{"compound": "Hf2TiSnS8", "system": "sheet, +0.5% uniaxial strain in its plane, at right angles to a shortest lattice vector", "method": "PET-OMat-S+D3(BJ) (machine-learned potential)", "strain-induced change in total energy [meV atom⁻¹]": 0.210, "σ_2D (uniaxial, tensile positive) [N/m]": 0.351}